Q: What does r2SCAN meta-GGA give for an additional zinc atom in the amorphous Ta3N5 matrix (q = +2, cell-to-cell mean) (remark: a learned potential made the glass)?
A: The Bader charge of Zn at the transition state of migration is 1.09 e, the total magnetization at the diffusion saddle point is 0.0 μB, the first-neighbor distance of Zn at the saddle point for migration is 1.88 Å and the strain energy of the amorphous host at the migration saddle point is 2.49 eV.

Q: What does LAK on r²SCAN geometries give for a Ga atom (bonded to 6 O; 3.85 Å from the defect) at interstitial H (charge -1; as H on metal; nearest metals Ga at 1.7 Å, Ga at 1.9 Å, Ga at 2.8 Å, Ga at 3.2 Å and Ga at 3.3 Å) in Ga2O3 (amorphous) (remark: such values missed their lab check; a learned potential made the glass; usually not the lowest form at this charge)?
A: The ⁷¹Ga quadrupole coupling C_Q (eQV_zz/h) is 19.9 MHz.

Task: estimate the ωB97X-D3(BJ) result for the formation of RhH2Br(CO)3 from RhH(CO)3 and HBr by gas-phase oxidative addition.
Answer: q_Hirshfeld(Rh) in the product 0.23 e

Q: What does G0W0 from r²SCAN + r²SCAN relaxation energies give for interstitial W in ScAl7N8 (space group Cm) (an ordered alloy) (remark: a lower state may be missing; spin-orbit coupling matters here, and is left out; less sure for a partly filled d or f shell; a charge may not be stable; the host's gap may be too narrow; not converged with the cell's size; not checked against measurements)?
A: The acceptor level (0/-1) above Ev is 5.12 eV.

Task: estimate the rev-vdW-DF2//r²SCAN+rVV10 result for the etch step (*NH)2(*O)SiF + H(g) → (*NH)2SiHF + *O• (H• breaking the Si-O back bond, from the Si side; NH in place of two of the site's O neighbours) on (101)-oriented α-cristobalite SiO2 with 4.9 single surface silanol groups per square nanometer (simulation box with 1.63 nm² in-plane area) (remark: not checked against measurements).
Answer: ΔE_ads prior to reaction (< 0 when bound) -0.09 eV and ΔE_rxn from isolated reactants to product 1.84 eV

Q: What does r²SCAN+rVV10//rev-vdW-DF2 give for the reaction RhF6* → RhF5* + F* on Rh(111) precovered with 9.9 H per nm² (1.01 nm² cell) (remark: the same calculation in rev-vdW-DF2 missed its lab check on clean surfaces' barriers; the energy of spin polarization is rev-vdW-DF2's; the slab's lower magnetic state isn't used)?
A: The forward barrier Ea,fwd, referenced to the adsorbed reactant is 0.62 eV.

Q: What does DFT (PBEsol) give for diffusion of the Si vacancy along the coincidence interface of tetragonal MoSi2(110) with Ti-terminated TiN(111) (matched at 4:9 surface cells, rotated by 0.1°, TiN strained by 0.9% and 0.6%) (remark: the same calculation in r2SCAN missed its lab check; an idealized interface)?
A: The ΔE_seg (reference: same defect in bulk MoSi2, negative = segregation favored) is -0.93 eV.

Q: What does PBEsol on r²SCAN+rVV10 geometries give for a free-standing (001) film of 6 cation layers cut from monoclinic (P21/c) Hf0.5Zr0.5O2 (Hf and Zr in alternate planes, 2×1 cell, bare, doped with 2 In for Hf and 1 O vacancy per 53 Å² cell, dopants in the outermost cation layer at the face with the lower vacuum level before doping) (remark: not checked against measurements)?
A: The dopant solution energy per In atom, bixbyite In2O3 consumed and monoclinic HfO2 released is -0.025 eV per In and the vacuum-level shift on doping at the face where the level was initially higher minus that at the face where it was initially lower is 0.05 eV.

Q: What does LAK on r²SCAN geometries give for a Ga atom (bonded to 5 O; 3.76 Å from the defect) at interstitial H (charge +1; as a hydroxyl; nearest metals Ga at 2.3 Å, In at 2.6 Å, Ga at 2.7 Å, In at 2.9 Å and In at 2.9 Å) in amorphous ternary oxide containing indium and gallium in a mole ratio of 1 to 5 (remark: such values missed their lab check; a learned potential made the glass)?
A: The ⁷¹Ga quadrupole coupling C_Q (eQV_zz/h) is 21.9 MHz.

Task: estimate the RPBE result for the Σ7(321)[-111] symmetric tilt GB of CsCl-type NiAl with Ti replacing Ni (solute concentration per unit boundary area: 1.09 nm⁻²) (remark: not checked against measurements).
Answer: E_seg at the most stable site vs. the same site type in bulk NiAl (negative if bound) -1.01 eV

Task: estimate the PBEsol with a finer k-mesh on r²SCAN+rVV10 geometries result for a shorted capacitor of polar (Pca21) HfO2 (001) between Ti-ended TiN(111) electrodes (8 cation planes thick, rock-salt TiN strained to fit the film, abrupt single-domain model, polarization counted from cubic fluorite, with 1/2 O removed and 1/2 N added for each outermost cation at its top interface, polarized away from the top interface) (remark: the same calculation in HSE06 missed its lab check).
Answer: n-type Schottky barrier with polarisation pointing away from the interface 1.35 eV, electron SBH at the interface on the head side of the polarization vector 1.09 eV, Schottky barrier for holes ΦBp (P away from the contact) 3.03 eV and EF − EV at the interface that the polarisation points towards 3.29 eV

Task: estimate the transition-state theory on RPBE with r²SCAN+rVV10's prefactor result for a single Mg adatom at a close-packed step of Al(100) (remark: the same calculation in r2SCAN+rVV10 missed its lab check on barriers; the prefactor is assumed, and may be tenfold off).
Answer: kex,down per path (T = 25 °C) 500000 s⁻¹, kex,down per path (T = 100 °C) 1.4e+07 s⁻¹, kex,down per path (T = 250 °C) 6e+08 s⁻¹ and kex,down per path (T = 400 °C) 4.9e+09 s⁻¹

Q: What does CCSD(T)//ωB97X-D3(BJ) give for the gas-phase dissociation VH(NHMe)3 → VH(NHMe)2 + NHMe (remark: not checked against measurements; some of this molecule's thresholds have a large triples correction)?
A: The BDE(0 K) is 3.40 eV.

Task: estimate the RPBE + harmonic transition-state theory on rescaled rev-vdW-DF2 geometries and vibrations result for inward hopping of O at the Ru (10-11) facet (O coverage 4.5 nm⁻² (3 per cell), least strongly bound atom, lowest-energy adsorption site → lowest-energy subsurface site (depth ≤ 2.15 Å), others stay on the surface) (remark: not checked against measurements).
Answer: decimal logarithm of the rate constant k in reciprocal seconds at 200 °C -20.3, decimal logarithm of the rate constant k in reciprocal seconds at 300 °C -14.5 and decimal logarithm of the rate constant k in reciprocal seconds at 400 °C -10.5

Q: What does r²SCAN+rVV10 give for Si2H6 adsorbed on bare Pd(111) (coverage 0.95 per nm², reacted: split into 2 × SiH (on Pd) and 4 × H (on Pd), 4 Si-H and 1 Si-Si bonds opened) (remark: this method missed its lab check)?
A: The energy change on reactive adsorption of the gas-phase molecule (negative if exothermic) is -5.93 eV.

Task: estimate the r²SCAN on HSE06 geometries result for Cl on O's site next to Ta on Zr's site in monoclinic ZrO2 (space group P21/c) (charge +1, spin 1/2, on the O site with 3 Zr at a mean 2.09 Å, about C1 symmetry).
Answer: net spin magnetization summed over all Cl sites 0.03 electrons, net spin magnetization summed over all O sites 0.25 electrons, net spin magnetization summed over all Ta sites 0.58 electrons and net spin magnetization summed over all Zr sites 0.14 electrons

Q: What does DFT (PBEsol) give for a lone Zn ad-atom directly on TiN(100), with no layer in between (no chemical reaction with the support) (remark: the same calculation in r2SCAN+rVV10 missed its lab check)?
A: The binding energy relative to the free atom (positive = bound) is 0.31 eV.

Task: estimate the PBEsol on r²SCAN geometries result for dissolved Ir in RhAl (space group Pm-3m) (rich limits set by the pure elements or spontaneous vacancies, ignoring other compounds) (remark: the same calculation in r2SCAN missed its lab check; this route is in doubt).
Answer: Q (V_Al mechanism, equilibrium, Rh-rich, from the most stable site) 2.85 eV and activation energy for Al-vacancy-mediated diffusion at equilibrium under Al-rich conditions, referenced to the most stable site 8.66 eV

Task: estimate the r²SCAN on HSE06 geometries result for Y on Hf's site next to interstitial H in HfO2 (space group Pca21) (charge +1, spin 1/2, about C1 symmetry, nucleus: Y with 8 O at 2.14 to 3.06 Å and 1 H at 2.75 Å, part of the defect, 2.39 Å from the atom with the most spin) (remark: the electron may be partly the host's own).
Answer: spin density integrated over the atom's Voronoi cell -0.002 electrons

Task: estimate the DFT (PBEsol) result for a Rh substitutional on In in indium gallium zinc oxide (space group R3m) (ordered approximant, zero net defect charge).
Answer: on-site force constant of Rh along the softest direction 28.1 eV/Å², on-site force constant of Rh along the intermediate principal axis 32.2 eV/Å² and maximum principal value of the onsite force-constant tensor Φii of the rhodium atom 32.2 eV/Å²

Q: What does r2SCAN meta-GGA give for an In atom (bonded to 6 O; 3.69 Å from the defect) at an O vacancy holding one H (charge +1; as H on metal; the missing O was bonded to 1 In, 1 Ga and 2 Zn; nearest metals Ga at 1.8 Å, Zn at 2.2 Å, In at 2.5 Å, Zn at 2.9 Å and Ga at 3.2 Å) in a-In–Ga–Zn–O with cation ratio In:Ga:Zn = 1:1:2 (remark: not checked against measurements; a learned potential made the glass; without the cell's charged background, about 0.2 eV higher per unit of positive charge; with the core hole its sign may differ)?
A: The initial-state In 1s core-level shift (CLS) from the mean In binding energy in the defect-free film is -0.09 eV and the defect-induced initial-state shift in the In 1s binding energy of the same atom is 0.13 eV.

Q: What does r²SCAN+rVV10 give for Cl-adsorbed Co(0001) (θ = 14.3 Cl/nm², initially adsorbate-free surface) (periodic surface cell, 0.63 nm² in area) (remark: a rebuilt layer, which a real surface needn't reach)?
A: The q_Cl from Bader charge analysis, averaged over added Cl with 3 Co in the first coordination shell is -0.50 e and the d(Cl-Co), mean for added Cl bonded to 3 Co is 2.345 Å.

Q: What does RPBE//rev-vdW-DF2 give for SiH2I2(ads) → SiHI2(ads) + H(ads) on MoSi2(112) (tetragonal, Si termination, Br precoverage 6.5 nm⁻²) (slab area 1.24 × 10⁻¹⁴ cm² per cell) (remark: the surface itself rearranges; the layer has a lower arrangement that the search missed; the layer rearranges into a higher form than its reference, and a lower one may exist; the reactant is unbound in this method, so this means little)?
A: The forward barrier Ea,fwd, referenced to the adsorbed reactant is 2.53 eV.

Q: What does PBEsol on rescaled r²SCAN geometries give for an unsupported 1.83-nm-thick nanosheet with (110) faces, made of titanium aluminide (space group P4/mmm) (hkl in the 4-atom cell basis, number of atomic layers = 13, both surfaces terminated by Al) (remark: functionals differ widely on its moments)?
A: The electronic density of states at the Fermi energy, N(EF) is 0.803 states/(eV atom).

Q: What does r²SCAN-D4//ωB97X-D3(BJ) give for the reactant complex (RC) for MoI4 + (CH3)3CNH2 → Mo((CH3)3CNH)I3 + HI (protolysis, gas phase) (triplet spin state) (remark: not checked against measurements)?
A: The enthalpy relative to the separated reactants at 298 K is -69.0 kJ/mol.

Task: estimate the r²SCAN on HSE06 geometries result for an Al–O defect pair (Al_C–O_C) in carbon (space group Fd-3m) (charge 0, spin 1/2, about Cs symmetry, nucleus: Al with 1 O at 1.71 Å and 3 C at 1.77 to 1.80 Å, part of the defect, 2.66 Å from the atom with the most spin).
Answer: ²⁷Al CQ 22.9 MHz and spin density integrated over the atom's Voronoi cell 0.006 electrons

Task: estimate the ωB97M-V/SMD//B3LYP-D4 result for the second transition state in the aqueous cleavage of the Si-C bond of Si(OH)3-C6H5 (a cluster model of a low-k film, as made or after a plasma) by HF (3 further explicit waters, etchant at 1 mol/L, direct path with no adduct; at this point: Si-F forms and Si-C breaks).
Answer: Si(central)–C(leaving) Wiberg index 0.29, IAO net charge q(Si) of the central atom 1.91 e, charge of the departing C atom in the intrinsic atomic orbital basis -0.38 e and Wiberg bond order (WBO) of the forming silicon–fluorine bond 0.12

Q: What does r²SCAN+rVV10 give for a bilayer of PtSSe (S-Pt-Se from the bottom) on PtSSe (Se-Pt-S from the bottom) in AcB AcB stacking (anion positions in capital letters, lowest atomic plane first) (remark: not checked against measurements)?
A: The energy of the top of the valence band measured from the vacuum level on the upper side, at 0.23 of the distance from Γ to K is -5.100 eV, the layer 1 contribution to the VBM (layers counted from the bottom) is 50 %, the layer 2 contribution to the VBM (layers counted from the bottom) is 50 %, the CBM energy at 0.83 of the distance from Γ to K, referenced to the top-surface vacuum level is -4.384 eV, the projected weight of the lowest-energy conduction band state on layer 1 from the bottom is 50 % and the projected weight of the lowest-energy conduction band state on layer 2 from the bottom is 50 %.

Q: What does HSE06 hybrid DFT give for a Ge–Zn defect pair (Ge_In–Zn_In) in bixbyite indium sesquioxide (charge +1, spin 1/2, on the In site with 6 O at a mean 2.18 Å and the In site with 6 O at a mean 2.19 Å, about C1 symmetry, nucleus: O with 1 Zn at 2.19 Å and 3 In at 2.26 to 2.43 Å, with the most spin) (remark: a lower, rearranged state exists)?
A: The smallest-magnitude principal value of the ¹⁷O hyperfine tensor is 53.0 MHz, the principal component of A(¹⁷O) with the second-largest magnitude is 53.8 MHz, the ¹⁷O principal hyperfine coupling constant (largest in magnitude) is -252 MHz and the core correction A1c to the ¹⁷O Fermi-contact hyperfine coupling is 89.0 MHz.

Q: What does rev-vdW-DF2 give for bond scission in Co(CO)3(NO)* to give Co(CO)3* and NO* on the CoAl(110) slab terminated by Al and Co and precovered with cobalt at 17.6 atoms/nm² (slab area 0.91 × 10⁻¹⁴ cm² per cell) (remark: this method missed its lab check on clean surfaces' barriers; it may split as it lands; no saddle was found on the path)?
A: The top of the proposed energy profile, referenced to the adsorbed reactant is 0.69 eV.

Q: What does r2SCAN meta-GGA give for antipolar orthorhombic (Pbca) HfO2 with La on 6.25% of the cation sites and compensating vacancies on 1.56% of the O sites (clamped to the polar phase's (001) plane at -3% biaxial strain, in its own lowest orientation, one quasi-random Hf30La2O63 cell) (remark: not checked against measurements)?
A: The shortest pseudocubic lattice parameter is 4.905 Å, the intermediate pseudocubic lattice constant is 5.123 Å and the longest pseudocubic lattice constant is 5.310 Å.

Q: What does DFT (PBEsol) give for Si atom adsorption on the (111) surface of copper (space group Fm-3m) (Si in an hcp site at the A-type step (close-packed, square microfacet) of unreconstructed (557), terrace width 12.4 Å, 7.6 Å of step per Si, coordinated to 1 terrace Cu and 2 step-edge Cu) (remark: not checked against measurements; on a coarse k-mesh; may be a saddle)?
A: The E − E(most stable step site) is 1.05 eV.